DFT results

Q: What does DFT (r2SCAN) give for Cs₂Mg(TeO₃)₂ (R3̄m, no. 166)?
A: The ion-clamped dielectric constant (r²SCAN) is 3.34.